{"compound": "CoPd3Ge2Si2", "space_group": "Pm, No. 6", "system": "at p = 9 GPa", "method": "r2SCAN meta-GGA", "density of states N(E) averaged over approximately EF ± 0.2 eV [states/eV per atom]": 0.266}
{"compound": "WMoP2I2", "space_group": "P-6m2", "system": "at 4 GPa", "method": "DFT-LDA", "density of states N(E) averaged over approximately EF ± 0.2 eV [states/eV per atom]": 0.498}
{"compound": "ordered Sn0.3Ge0.7", "space_group": "Cm, No. 8", "method": "DFT (PBE)", "density of states N(E) averaged over approximately EF ± 0.2 eV [states/eV per atom]": 0.083}
{"compound": "AuCuSb", "space_group": "Pmm2, No. 25", "system": "(001)-plane biaxial strain: -1%", "method": "PBEsol+D3(BJ)", "density of states N(E) averaged over approximately EF ± 0.2 eV [states/eV per atom]": 0.371}
{"compound": "TaVS5", "space_group": "Pm, No. 6", "system": "at p = 1.5 GPa", "method": "r2SCAN meta-GGA", "density of states N(E) averaged over approximately EF ± 0.2 eV [states/eV per atom]": 0.362}
{"compound": "InGaTe2", "space_group": "I4cm", "method": "vdW-DF-cx", "density of states N(E) averaged over approximately EF ± 0.2 eV [states/eV per atom]": 0.086}
{"compound": "rhombohedral antimony", "space_group": "R-3m, No. 166", "system": "at p = 1.5 GPa", "method": "DFT (PBE)", "remark": "doubtful", "density of states N(E) averaged over approximately EF ± 0.2 eV [states/eV per atom]": 0.069}
{"compound": "InGa2NSb2", "space_group": "I-4m2, No. 119", "method": "DFT (PBEsol)", "remark": "doubtful", "density of states N(E) averaged over approximately EF ± 0.2 eV [states/eV per atom]": 0.294}
{"compound": "WRu2", "space_group": "Fd-3m", "system": "on the lattice of NbRu2", "method": "DFT (PBEsol)", "density of states N(E) averaged over approximately EF ± 0.2 eV [states/eV per atom]": 1.391}
{"compound": "TaWMoN3", "space_group": "Amm2", "method": "r2SCAN meta-GGA", "density of states N(E) averaged over approximately EF ± 0.2 eV [states/eV per atom]": 0.447}
{"compound": "SnBiBr", "space_group": "P3m1", "method": "DFT (PBEsol)", "remark": "doubtful", "density of states N(E) averaged over approximately EF ± 0.2 eV [states/eV per atom]": 0.373}
{"compound": "ordered Ta0.4Nb0.6C", "space_group": "R-3m, No. 166", "method": "DFT (PBE)", "density of states N(E) averaged over approximately EF ± 0.2 eV [states/eV per atom]": 0.356}
{"compound": "MnFe7", "space_group": "P2/m", "system": "+3% biaxial strain in the (001) plane", "method": "DFT-LDA", "density of states N(E) averaged over approximately EF ± 0.2 eV [states/eV per atom]": 1.099, "spin polarization near EF [%]": 42.16, "largest atomic spin magnetic moment [μB]": 2.276}
{"compound": "ordered Cd0.5Zn0.5Se", "space_group": "R-3m, No. 166", "method": "DFT (PBE)", "remark": "doubtful", "density of states N(E) averaged over approximately EF ± 0.2 eV [states/eV per atom]": 0.223}
{"compound": "NiCuAl2", "space_group": "P4/mmm, No. 123", "system": "(100)-plane biaxial strain: -0.5%", "method": "DFT (PBE)", "density of states N(E) averaged over approximately EF ± 0.2 eV [states/eV per atom]": 0.227, "mean Fermi speed [10⁵ m/s]": 9.277, "energy difference ΔE with respect to the unstrained lattice [meV per atom]": 0.308, "average in-plane stress (σxx + σyy)/2 (tensile > 0) [GPa]": -0.662}
{"compound": "Co3NiSi4", "space_group": "R3, No. 146", "system": "+1.5% biaxial strain parallel to (0001), zero out-of-plane strain", "method": "DFT (PBEsol)", "density of states N(E) averaged over approximately EF ± 0.2 eV [states/eV per atom]": 0.397, "energy difference ΔE with respect to the unstrained lattice [meV per atom]": 7.733, "average in-plane stress (σxx + σyy)/2 (tensile > 0) [GPa]": 7.593}